Simulation summary

Within r²SCAN+rVV10, a free-standing (001) slab of polar orthorhombic (Pca21) HfO2 with 6 cation layers (polar axis c, 1×2 cell, with 2 × (OH⁻ added on the positive face and H⁺ added on the negative face), doped with 1 Ca for Hf and 1 O vacancy per 52 Å² cell, dopants in the middle layers) (remark: not checked against measurements; includes a lasting rearrangement of the host; includes a rearrangement of a face) is found to have a solution energy per Ca from rock-salt (B1) CaO, precipitating monoclinic HfO2 of -0.030 eV per Ca.
Within rev-vdW-DF2, HfCpNCl adsorbed on Hf/N-terminated HfN(100) is found to have an internal Hf-Cl bond length of the adsorbate of 2.51 Å and an internal Hf-N bond length of the adsorbate of 1.90 Å.
An O atom (bonded to 3 In and 1 Zn; 3.10 Å from the defect) at an O vacancy with one H 2.7 Å away (charge -1; as H on metal; the missing O was bonded to 3 In; the metals nearest to the vacant site are Ga at 1.6 Å, In at 2.1 Å, In at 2.1 Å, In at 2.2 Å and In at 3.9 Å) in amorphous In-Ga-Zn oxide (In:Ga:Zn = 10:1:1) was studied in HSE06 on r²SCAN geometries (remark: such values missed their lab check; a learned potential made the glass; it may ionize in a larger cell; metals trap two of the electrons, and in HSE06 such forms are almost never as stable as charge +1), where its ¹⁷O quadrupolar coupling constant C_Q equals 2.52 MHz.
Within r²SCAN ΔSCF, a Cd-for-Ga substitution neighboring a P vacancy defect in zinc-blende gallium phosphide (charge -2, atom: Ga with 3 P at 2.41 to 2.51 Å and 1 Cd at 2.74 Å, 2.1 Å from the defect) (remark: such values missed their lab check, which had only other elements; one k-point can split like atoms by about 0.3 eV) is found to have a change in gallium 2p binding energy from its perfect-crystal value of -1.29 eV, an initial-state Ga 2p binding-energy shift with respect to the pristine crystal of -1.15 eV and a final-state relaxation contribution to the Ga 2p BE shift from the perfect-lattice value of -0.14 eV.
Within harmonic transition-state theory on RPBE//rev-vdW-DF2, the reaction Ru(hfac)2(CO)2* → Ru(hfac)(CO)2* + hfac* on Ru(0001) (hfac: hexafluoroacetylacetonate) (remark: the saddle is mainly another motion than the bond's breaking; the reactant is unbound in this method, so this means little) is found to have a base-10 logarithm of the forward reaction rate constant in s⁻¹ at 200 °C of 13.0, a base-10 logarithm of the forward reaction rate constant in s⁻¹ at 300 °C of 13.1 and a base-10 logarithm of the forward reaction rate constant in s⁻¹ at 400 °C of 13.1.
Within PBEsol on HSE06 geometries, Ag on Zn's site next to N on O's site in wurtzite ZnO (space group P63mc) (charge +2, spin 1, about Cs symmetry, nucleus: Zn with 3 O at 1.91 to 1.93 Å and 1 N at 2.05 Å, 2.05 Å from the atom with the most spin) (remark: rough, as it's sensitive to the k-mesh; the isotropic part lacks core polarization) is found to have an isotropic part of the zinc-67 hyperfine coupling of 3.15 MHz and an axial hyperfine parameter b(⁶⁷Zn) (where A∥ = a + 2b) of 3.21 MHz.
Within r2SCAN meta-GGA, a Ga-for-In substitution neighboring a Hf-for-In substitution in cubic indium oxide (charge +1, on the In site with 6 O at 2.18 Å and the In site with 6 O at 2.13 to 2.23 Å) (remark: such values missed their lab check) is found to have an initial-state O 1s core-level binding energy shift relative to the pristine crystal for an atom 3.9 Å from the defect center (higher value of 2 inequivalent site types at that distance) of 0.36 eV.
Within RPBE//rev-vdW-DF2, the reaction Ir(C2H4)2(acac)* → Ir(CH3C(O)CC(CH3)O)(C2H4)2* + H* on Ir(211) precovered with 6.6 CH3 per nm² (1.82 nm² cell, acac: acetylacetonate) (remark: the barrier may be far too high, as the path may not begin at the reactant's lowest pose; DFT didn't follow the whole path) is found to have a transition-state energy referenced to the vapor-phase reactant of 4.56 eV.
Si2Cl6 on Si-terminated tetragonal MoSi2(112) with 3.2 N(CH3)2 nm⁻² preadsorbed (1.24 nm² cell) was studied in r²SCAN+rVV10//rev-vdW-DF2 (remark: the same calculation in rev-vdW-DF2 missed its lab check on clean surfaces), where its adsorption energy, with more negative values meaning stronger binding equals -0.61 eV and its E_ads − E_ads(clean surface), positive if weaker equals -0.01 eV.
Within harmonic transition-state theory on RPBE//rev-vdW-DF2, the reaction Co(acac)2* → Co(CH3C(O)CHC(CH2)O)(acac)* + H* on Co/Si-terminated CoSi(100) precovered with 2.6 N(CH3)2 per nm² (1.56 nm² cell, acac: acetylacetonate) (remark: may be too fast, as any rise to the separated fragments isn't counted; the reactant is unbound in this method, so this means little) is found to have a base-10 logarithm of the forward reaction rate constant in s⁻¹ at 200 °C of -3.9, a base-10 logarithm of the forward reaction rate constant in s⁻¹ at 300 °C of -1.3 and a base-10 logarithm of the forward reaction rate constant in s⁻¹ at 400 °C of 0.6.
A hydroxyl's O at an O vacancy holding two H (charge +2) in amorphous InGaZnO_x (In/Ga/Zn molar ratio 2/1/3) was studied in r2SCAN meta-GGA (remark: such values missed their lab check; a learned potential made the glass; some sites include a lasting rearrangement of the glass), where its ¹⁷O C_Q magnitude (mean of 7 sites) equals 4.94 MHz, its ¹⁷O C_Q magnitude (min of 7 sites) equals 3.62 MHz, its greatest magnitude of C_Q = e²qQ/h for ¹⁷O among 7 sites equals 7.15 MHz and its SD (1σ) of abs(C_Q) for ¹⁷O over 7 sites equals 1.42 MHz.
Within rev-vdW-DF2//r²SCAN+rVV10, the ligand transfer Cl* + Al(CH3)3 → CH3* + AlCl(CH3)2, which hands CH3 to a top Ga atom (originally bonded to 3 N and 2 Cl) on Cl-covered GaN(0001) having three Cl atoms for each four uppermost Ga (1.05 nm² cell) (remark: not checked against measurements; the polar slab has an unscreened field) is found to have an E_ads before reaction (negative = bound) of -0.38 eV and a reaction energy from the separated reactants to the adsorbed products, before desorption of -0.79 eV.